Computed values

| Crystal | Space group | Method | Density of states within about 0.2 eV of the Fermi level [states/eV per atom] | Mean Fermi velocity [10⁵ m/s] | Energy relative to the P6222 structure [meV/atom] |
|---|---|---|---|---|---|
| WSi2 | P6/mmm | optB88-vdW | 0.406 | 8.145 | 599.8 |